Within HSE06-D3(BJ)//r2SCAN+rVV10, the ligand transfer O* + SO2Cl2 → O-SO2Cl* + Cl*, which hands Cl to a top Sn atom (originally bonded to 5 O) on bare rutile SnO2(110) (1.29 nm² cell) (remark: not checked against measurements; sensitive to the slab's thickness) is found to have an energy of adsorption before the reaction step (negative if bound) of -1.27 eV, a ΔE from the separated reactants to the product of -2.68 eV and a minimum ΔE_rxn over the sites sampled (separated reactants → product) of -3.23 eV.
Within RPBE//r2SCAN+rVV10, the reaction SiH2Cl2(g) → SiH2Cl* + Cl* (dissociative adsorption; SiH2Cl goes to the N atom and Cl to the Ga atom) at two bonded surface atoms (bare Ga and bare N) on clean (112̄0) surface of GaN (1.14 nm² cell) (remark: not checked against measurements) is found to have an energy change on reactant adsorption (adsorbed minus separated) of 0.05 eV and a ΔE_rxn (separated reactants → product) of -1.05 eV.
Within rev-vdW-DF2//r2SCAN+rVV10, the reaction H(g) + Cl* → HCl(g) (abstraction by a radical) at a surface Si atom on Cl-passivated Si(001)-(2×1) with one C atom immediately below the reaction site (2.36 nm² cell) (remark: not checked against measurements) is found to have an energy of adsorption before reaction, with negative values for bound states of -0.07 eV, an energy of reaction between isolated reactants and isolated products of -0.50 eV, a reaction energy from separated reactants to adsorbed products, before desorption of -0.74 eV and an energy cost of desorbing the gaseous product from the surface of 0.24 eV.
Within r2SCAN+rVV10, the reaction O-H* + ZrCl4 → O-ZrCl3* + HCl (first ligand exchange) on hydroxylated monoclinic HfO2(001), with 7.6 bridging OH per nm² (1.06 nm² cell) (remark: not checked against measurements) is found to have an energy change on reactant adsorption (adsorbed minus separated) of -2.88 eV, an E(separated products) − E(separated reactants) of -1.52 eV, an overall reaction energy at the most favourable site found (isolated reactants → isolated products) of -1.96 eV, a reaction energy from isolated reactants to adsorbed products (before desorption) of -2.16 eV and a ΔE for desorption of the volatile product of 0.65 eV.
The etch step H2O2(g) → H2O (near the surface, with no covalent bond to it) + O (on the site's neighbour Si and a further Ge), with the surface's Si-Ge parted (the first reaction of H2O2 near the Si-Si back bond of (*Ge)(*GeH)(*Si)SiH) on (2×1)-reconstructed Si₀.₅Ge₀.₅(100) surface with each dimer atom terminated by one hydrogen atom (at a site with one Si that starts bonded to Si at 2.36, Si at 2.36, Si at 2.39 and Ge at 2.41 Å, 1.22 nm² cell) was studied in HSE06-D3(BJ)//r2SCAN+rVV10 (remark: not checked against measurements; one random arrangement of the alloy), where its energy change on adsorption of the intact reactant (negative if bound) equals -0.27 eV and its reaction energy ΔE_r (product relative to isolated reactants) equals -4.06 eV.
Within HSE06-D3(BJ)//r2SCAN+rVV10, the etch step (*O)2SiF2 + FNO(g) → (*O)SiF3 + *ONO (FNO breaking the Si-O back bond; once the site has reacted with 1 HF) on α-cristobalite SiO2(101) with 4.9 F per nm² (1.63 nm² cell) (remark: not checked against measurements) is found to have an energy change on adsorption of the intact reactant (negative if bound) of -0.13 eV, a reaction energy ΔE_r (product relative to isolated reactants) of -0.06 eV and an energy change on forming the product from the separated reactants at the most favourable site identified of -0.20 eV.
Within r2SCAN+rVV10, the ligand transfer F* + Si(CH3)4 → CH3* + SiF(CH3)3, which hands CH3 to a top Si atom (originally bonded to 3 N and 1 F) on (0001)-oriented β-Si₃N₄ with a mixed surface termination of F (6.0 per nm²) and NH (6.0 per nm²) (1.50 nm² cell) (remark: not checked against measurements) is found to have an energy of adsorption before the reaction step (negative if bound) of -0.37 eV, an E_rxn, isolated reactants to isolated products of 0.09 eV, a reaction energy from the separated reactants to the adsorbed products, before desorption of -0.50 eV and a desorption energy of the gaseous reaction product of 0.59 eV.
The reaction SbH3(g) → SbH2* + H* (dissociative adsorption) at two bonded surface atoms (bare Ge and bare Ge) on H-covered Ge(110) surface, apart from the reacting sites (1.36 nm² cell) was studied in HSE06-D3(BJ)//r2SCAN+rVV10 with a ωB97M-V cluster correction (remark: not checked against measurements), where its energy of adsorption before reaction, with negative values for bound states equals -0.81 eV and its ΔE_rxn from the separated reactants to the product equals -2.22 eV.